First-principles data

compound & symmetry & case & theory & E$_{form}$ [eV] \\
\hline
Hf$_{4}$Nb$_{2}$TiC$_{7}$ & Imm2, no. 44 & neutral V$_{\mathrm{C}}$ center (site 6 of 7), 28-atom cell, from the pure elements & SevenNet-0 (machine-learned potential) & 0.95 \\